First-principles data

| Compound | Space group | Functional | Remark | Enthalpy of mixing ΔH_mix from the Cm end members Ga2AlSb3 and Ga2AlAs3 [meV atom⁻¹] |
|---|---|---|---|---|
| monoclinic Ga4Al2SbAs5 | No. 8 | optB88-vdW | doubtful: it includes the strain energy of another functional's geometry | 14.61 |
| Ga2AlSbAs2 | Cm | rVV10 | doubtful: it includes the strain energy of another functional's geometry | 19.45 |